formula  system  theory  density of states within about 0.2 eV of the Fermi energy [states/eV per atom]
body-centered tetragonal In  (1 0 0) facet, slab thickness = 13.4 Å  DFT-PBEsol  0.462